Calculated properties

| crystal | symmetry | case | lab value | functional | remark | result |
|---|---|---|---|---|---|---|
| CoPtNi₂Si₄ | I4mm | +1.2% equibiaxial strain in (001) | - | DFT-r2SCAN | - | strain perpendicular to the (001) plane -1.245 % |
| Nb₃InO₉ | P6mm | using the W₃InO₉ cell parameters | - | optB88-vdW | - | DOS within ~0.4 eV of EF 0.451 states/eV per atom |
| CoPt2Ni3Si6 | P4mm | +1% uniaxial strain along [110] | - | DFT-PBEsol | - | volume 12.5 Å³ per atom |
| NbCu₂ | Fd3̄m | - | - | rSCAN | - | DOS within ~0.2 eV of EF 0.771 states/eV per atom; spin polarization around the Fermi energy -14.80 %; maximum local spin moment 0.972 Bohr magnetons |
| C₁₂H₁₆CdN₂O₈ | C2/m | 6 GPa | - | r2SCAN+D3(BJ) | - | longest C bond length in the first coordination shell 1.477 Å; ΔV/V0 -16.71 % |
| Pb2TiO4 | I4/mmm | at 9 GPa | - | DFT-HSE06 | - | calculated band-gap energy 2.29 eV |
| ordered Cd₀.₂₅Hg₀.₇₅S | R3m | uniaxial [11̄00] strain of +0.8% | - | DFT-r2SCAN | - | E(ε) − E(0) 0.212 meV/atom; uniaxial stress (tension positive) 0.355 GPa |
| ordered Ga₀.₆₂₅Al₀.₃₇₅P | Amm2 | uniaxial [001] strain of -1% | - | MACE-MPA-0 (machine-learned potential) | - | E(ε) − E(0) 0.487 meV/atom; uniaxial stress (tension positive) -0.737 GPa |
| RuO₄ (ruthenium tetroxide) | C2/c | 3 GPa | - | GW (G₀W₀@r2SCAN) | - | calculated minimum vertical band gap 4.977 eV |
| La2RuScSe6 | Fm-3m | at 1 GPa | - | HSEsol | doubtful | maximum local spin moment 0.669 Bohr magnetons |
| YScCu2O4 | P-3m1 | - | - | DFT-PBEsol | doubtful | harmonic mean of the directional hole effective masses 6.902 m₀ |
| PtNi₃Se₆ | R3 | - | - | DFT-r2SCAN | - | DOS within ~0.2 eV of EF 0.536 states/eV per atom |
| Al₅NAs₃Sb | Cm | - | - | DFT-PBEsol | - | DOS within ~0.2 eV of EF 0.061 states/eV per atom |
| Fe₂Ni₉As | P4/mmm | - | - | DFT-PBEsol | - | volume 10.8 Å³ per atom |
| Li2MnSiSe4 | I-42m | +2.25% biaxial strain in the (001) plane | - | MS2 | - | electron effective mass m* 1.76 m₀ |
| Ca₂Ir₃As₄ | P4mm | using the Ca₂Co₃As₄ cell parameters | - | DFT-HSE06 | - | calculated band-gap energy 0.00 eV |
| TaW₄Cr₄ | I4/mmm | +2% equibiaxial strain in (001) | - | MACE-MPA-0 (machine-learned potential) | - | E(ε) − E(0) 17.49 meV/atom; mean in-plane normal stress in the tension-positive convention 9.414 GPa |
| Ba₃SrGe₂O₈ | Amm2 | - | - | DFT-HSE06 | - | volume 14.4 Å³ per atom |
| Mo₂Pd₂GeSi | Pmc2₁ | - | - | DFT-PBEsol | - | calculated band-gap energy 0.00 eV |
| HgCoC₄N₄Se₄ | I4̄ | -1.6% equibiaxial strain in (001) | - | DFT-r2SCAN | doubtful: it relaxed to a cell whose proportions differ from the given one's by over 8% | total magnetic moment per atom 0.21 μ_B/atom |
| U₃O₈ (triuranium octaoxide) | P3̄1m | - | - | BEEF-vdW | - | maximum local spin moment 1.060 Bohr magnetons |
| C15 CaPd₂ | Fd3̄m | - | a = 7.665 Å (C15 Cu2Mg type) | DFT-r2SCAN | - | calculated density 7.417 g/cm3; avg. NN distance rNN 2.872 Å; a 7.680 Å; average nearest-neighbor distance at the 6-coordinate Pd site 2.715 Å |
| WMo₂SnSe₈ | P3m1 | using the WMo₂VSe₈ cell parameters | - | HSE06+D3(BJ) | - | DOS within ~0.4 eV of EF 0.157 states/eV per atom |
| V₂TaIr₉ | P4/mmm | - | - | SevenNet-0 (machine-learned potential) | - | bulk modulus K 303 GPa |
| NbZnGa | P6₃/mmc | - | - | PET-OMat-S (machine-learned potential) | without LO-TO splitting | highest Γ-point phonon frequency 241 cm-1 |
| AgAuZnSiSe₄ | I4̄ | - | - | evGW0@r2SCAN | - | calculated band-gap energy 0.98 eV |
| Nb₁₁Ta | Cmmm | 3 GPa | - | DFT-PBEsol | - | DOS within ~0.4 eV of EF 1.367 states/eV per atom |
| HgMg₂Zn₂STe₄ | P1 | using the HgZn₂Cd₂STe₄ cell parameters | - | DFT-r2SCAN | - | avg. NN distance rNN 2.586 Å; average nearest-neighbor distance at the 4-coordinate Mg site 2.716 Å |
| Mg₃LaSc₂ | P4/mmm | - | - | DFT-PBEsol | - | enthalpy of formation -0.04 eV per atom |
| AlAg₂Cu₅ | C2/m | - | - | DFT-PBEsol | - | average nearest-neighbor distance at the 12-coordinate Ag site 2.645 Å |
| Ag2MgI4 | Cmmm | - | - | DFT-r2SCAN | without LO-TO splitting | highest Γ-point phonon frequency 218 cm-1 |
| wolframite indium tantalate | - | - | - | DFT-r2SCAN | - | minimum first-shell distance around Ta 1.896 Å; longest Ta bond length in the first coordination shell 2.130 Å |